Computed values

At the HSE level, rhombohedral Ra2AsCl (No. 166) shows a calculated energy gap of 1.79 eV.